Simulation summary

RPBE//rev-vdW-DF2 run on reaction Ru(EtCp)* → Ru(cyclo[C(CH2CH3)CCHCHCH])* + H* on Ru(10-15) (remark: this method puts whole depositions too far uphill) finished: ΔrE for separately adsorbed species = 0.36 eV
rev-vdW-DF2 run on the reaction SiF3I* → SiF3* + I* on Si-terminated CoSi2(111) (remark: not checked against measurements) finished: ΔrE for separately adsorbed species = -1.36 eV
r²SCAN+rVV10 run on clean copper (111) surface, reaction HfCp2Me2 → HfC11H13* + CH3* (HfCp2Me2 = bis(cyclopentadienyl)dimethylhafnium), 0.88 nm² supercell (remark: not checked against measurements) finished: energy change of reaction from isolated reactants to adsorbed products = -0.92 eV
optB88-vdW//rev-vdW-DF2 run on HCHO(ads) → HCO(ads) + H(ads) on Ni-terminated δ-Ni2Si(100) (axes b < a < c) (remark: not checked against measurements) finished: ΔrE for separately adsorbed species = -0.01 eV
optB88-vdW//rev-vdW-DF2 run on MoO2F* dissociation to MoO2* + F* at the (110) surface of molybdenum (remark: this method puts whole depositions too far uphill) finished: ΔrE for separately adsorbed species = 0.06 eV
r²SCAN+rVV10//rev-vdW-DF2 run on surface decomposition of AlBr3* to AlBr2* + Br* on the Al termination of Al3Ti(110) (remark: this method puts whole depositions too far uphill) finished: ΔrE for separately adsorbed species = 0.07 eV
r²SCAN+rVV10 run on α-cristobalite SiO2 cut along the (101) plane and hydroxylated to 4.9 Q³ Si–OH groups per nm², etch step (*O)2TiF2 + HCl(g) → (*O)TiClF2 + *OH (HCl breaking the Ti-O back bond; once the site has reacted with 1 HF; Ti in place of the reacting Si atom; the site also has a dative bond to *OH), 1.63 nm² surface cell (remark: not checked against measurements; other bonds change too) finished: energy change on forming the product from the separated reactants at the most favourable site identified = -0.37 eV
rev-vdW-DF2 run on reaction cyclo[CH2CH2CH2CH2CH2]* → cyclo[CH2CH2CH2CH2CH]* + H* on Si-terminated C49-TiSi2(021) (axes a < c < b) (remark: not checked against measurements) finished: ΔrE for separately adsorbed species = -0.49 eV
rev-vdW-DF2 run on elementary step TiHF3* + H* ⟶ TiF3* + H2* on Al-terminated γ-phase TiAl(110) (remark: this method puts whole depositions too far uphill) finished: ΔrE for separately adsorbed species = 1.17 eV
rev-vdW-DF2 run on surface decomposition of SiH2F2* to SiH2F* + F* on the Si termination of Mo3Si(110) (remark: not checked against measurements) finished: ΔrE for separately adsorbed species = 0.49 eV
HSE06-D3(BJ)//r²SCAN+rVV10 run on clean Si(111)-2×2 with adatoms, reaction NH3(g) → NH2* + H* (dissociative adsorption; NH2 goes to the Si adatom and H to the Si rest atom) at an adatom and the nearest rest atom (bare Si and bare Si), 1.54 nm² supercell (remark: not checked against measurements) finished: energy change on forming the product from the separated reactants = -2.15 eV
PBE0-D3(BJ) on r²SCAN+rVV10 geometries run on glassy ZrSiO4, reaction Zr-O + H2O → Zr-OH + H-O of one molecule with one Zr-O bond, a single typical 2.12 Å bond between the attacked Zr (bound to 7 O) and the leaving O (bound to 3 Zr, angles to the bond 109° and 132°) (remark: the same calculation in r2SCAN+rVV10 missed its lab check on reaction energies; a learned potential made the glass; other bonds change too; the search is unsure in glasses with a metal; the attacked bond doesn't fully break; includes a lasting rearrangement of the glass) finished: product-state energy with the free molecule plus empty glass as the zero of energy (negative = more stable) = 0.19 eV